DFT results

- Zn3Ni3Co2Se8 in P-4, no. 81, transition: Curie: r2SCAN linear response Weiss temperature from linear-response exchange parameters -330 K, magnon band width W_mag (linear-response method) 178 meV